Simulation summary

amorphous-phase InGaZnO4, Ga atom (neighbours O at 1.82, 1.84, 1.85 and 1.90 Å; nearest metal Ga at 3.01 Å; 3.55 Å from the defect) at interstitial H (charge +1; as a hydroxyl; nearest metals Ga at 2.4 Å, In at 2.6 Å, Ga at 2.8 Å, Ga at 2.9 Å and Zn at 3.0 Å) by r2SCAN meta-GGA (remark: not checked against measurements; a learned potential made the glass; includes a lasting rearrangement of the glass; without the cell's charged background, about 0.2 eV higher per unit of positive charge; with the core hole its sign may differ) → Ga 1s binding energy shift without final-state effects, relative to the Ga average in the defect-free film 0.29 eV, initial-state Ga 1s core-level binding energy shift relative to the same atom in the defect-free structure 0.62 eV